Crystal; Case; Method; Remark; Energy of the molecule beside the bond before it reacts (relative to the free gas and the empty glass) [eV]
hydrogenated amorphous silicon carbonitride (SiCN:H) with 39% H (modelled as Si36N22C28H54); reaction Si-H + H2 → Si-H + H2 of one molecule with one Si-H bond, at one 1.46 Å bond picked for a low product, with the attacked Si bonded to 1 H and 3 N, and the leaving H to 1 Si; r²SCAN on r²SCAN+rVV10 geometries; "not checked against measurements; the glass is a bond-switching model"; 0.07